First-principles data

In₃N₆Sc₂Y [Pmm2, No. 25], neutral antisite Sc on the In sublattice (Sc_In) (site 3 of 3), pure-element reservoirs, 24-atom supercell | LDA (remark: doubtful: it includes the strain energy of another functional's geometry) | formation energy -4.15 eV
SnSi3 [P3m1] | HISS | density of states within about 0.4 eV of the Fermi level 0.032 states/eV per atom
Sc3Hf2Sb3 [P63/mcm], Bi substituting for Sb, 1 in 12 | PBEsol | density of states within about 0.4 eV of the Fermi level 0.629 states/eV per atom
ordered CuBSTe₀.₅Se₀.₅ [C2, No. 5] | PBEsol+D3(BJ) (remark: doubtful: it includes the strain energy of another functional's geometry) | formation energy -0.16 eV/atom
TiPtAuCu [I-4m2], (100) surface, 5.8 Å film | HSE06 | computed band gap 0.00 eV
O₃PY₃ [P-1, No. 2], neutral missing P atom (v_P), pure-element reservoirs, 28-atom supercell | SevenNet-0+D3(BJ) (machine-learned potential) | formation energy 3.34 eV
Ti4RhPd [P4/mmm], (110) surface, 8.6 Å film | r2SCAN+D3(BJ)-ATM | density of states within about 0.2 eV of the Fermi level 1.024 states/eV per atom
LiN₃ [C2/m, No. 12], Mg replacing Li (Mg_Li), sublattice concentration 1/12 | HSE06 (remark: doubtful) | net spin moment of the cell 0.253 μB | largest spin moment on one atom 0.017 μB
TaMo3CN3 [P3m1], Si substituting for C, 1 in 4 | PET-OMAD-S (machine-learned potential) | substitution energy 2.92 eV
ordered KIrTe₁.₅Se₀.₅ [Cm, No. 8] | PBEsol0 (remark: doubtful: it includes the strain energy of another functional's geometry) | energy of mixing from KIrTe2 and KIrSe2 in the R-3m structure 17.11 meV/atom
Mg₂Pd₄Sc₃, thin film exposing the (0001) face, around 9 Å in thickness, indices relative to the ordered structure's axes, outermost Sc exchanged for Hf | rev-vdW-DF2 | work function 3.06 eV
In₂O₆SnZn [R3, No. 146], Bi replacing Sn (Bi_Sn), sublattice concentration 1/7 | rMS-RPBEl (remark: doubtful: it includes the strain energy of another functional's geometry) | substitution energy 2.62 eV